Simulation summary

tetragonal BaTi4O6 (No. 123), neutral vacant Ti site (Va_Ti) (4-fold site), cell size N_atoms = 33 by r2SCAN → average nearest-neighbor outward relaxation at the defect site 0.135 Å, largest displacement of a host atom 0.215 Å
Cd4HgS3Te2 (Cm), neutral S vacancy (site 1 of 3), 30-atom cell by HSE06 → average nearest-neighbor outward relaxation at the defect site -0.210 Å, largest displacement of a host atom 0.666 Å
tetragonal Sc3Co2Pd (No. 123), neutral Sc antisite on the Co site (Sc_Co), cell size N_atoms = 24 by r2SCAN → average nearest-neighbor outward relaxation at the defect site 0.121 Å, largest displacement of a host atom 0.146 Å
orthorhombic Pb2Sn2Se3Te (No. 47), neutral Te antisite on the Sn site (Te_Sn), cell size N_atoms = 32 by r2SCAN → average nearest-neighbor outward relaxation at the defect site 0.165 Å, largest displacement of a host atom 0.335 Å
rhombohedral LiSr3TaO6 (No. 167), neutral vacant Ta site (Va_Ta), cell size N_atoms = 44 by PBEsol → average nearest-neighbor outward relaxation at the defect site 0.133 Å, largest displacement of a host atom 1.279 Å
tetragonal CsAgO (No. 139), neutral vacant Ag site (Va_Ag), cell size N_atoms = 36 by r2SCAN → average nearest-neighbor outward relaxation at the defect site 0.375 Å, largest displacement of a host atom 0.375 Å
tetragonal La2Au2Al (No. 127), neutral vacant Al site (Va_Al), cell size N_atoms = 30 by r2SCAN → average nearest-neighbor outward relaxation at the defect site 0.127 Å, largest displacement of a host atom 0.264 Å
cubic Fr2AgBiCl6 (No. 225), neutral vacant Cl site (Va_Cl), cell size N_atoms = 30 by r2SCAN → average nearest-neighbor outward relaxation at the defect site -0.083 Å, largest displacement of a host atom 0.346 Å
CsLiHgSe2 (C2/m), neutral Se vacancy, 30-atom cell by r2SCAN → average nearest-neighbor outward relaxation at the defect site -0.187 Å, largest displacement of a host atom 1.415 Å
BaLaNiBiO6 (Cm), neutral O vacancy (site 2 of 4), 30-atom cell by r2SCAN → average nearest-neighbor outward relaxation at the defect site -0.216 Å, largest displacement of a host atom 0.418 Å
orthorhombic La3GeSe2 (No. 71), neutral vacant La site (Va_La) (site 2 of 2), cell size N_atoms = 30 by r2SCAN → average nearest-neighbor outward relaxation at the defect site 0.090 Å, largest displacement of a host atom 0.101 Å
monoclinic In2Ga2S3Te (No. 6), neutral Te antisite on the In site (Te_In) (6-fold site), cell size N_atoms = 32 by r2SCAN → average nearest-neighbor outward relaxation at the defect site 0.074 Å, largest displacement of a host atom 0.363 Å
rhombohedral LaRuPd2Al4 (No. 166), neutral Al antisite on the La site (Al_La), cell size N_atoms = 32 by r2SCAN → average nearest-neighbor outward relaxation at the defect site -0.116 Å, largest displacement of a host atom 0.122 Å
Ag6ZnGa (P4/mmm), neutral Zn vacancy, 32-atom cell by r2SCAN → average nearest-neighbor outward relaxation at the defect site -0.012 Å, largest displacement of a host atom 0.056 Å
c-trizirconium tetranitride (No. 220), neutral vacant N site (Va_N), cell size N_atoms = 28 by r2SCAN → average nearest-neighbor outward relaxation at the defect site 0.005 Å, largest displacement of a host atom 0.123 Å
tetragonal Ca2ScPt7P3 (No. 119), neutral Pt antisite on the P site (Pt_P) (4-fold site), cell size N_atoms = 26 by r2SCAN → average nearest-neighbor outward relaxation at the defect site 0.200 Å, largest displacement of a host atom 0.206 Å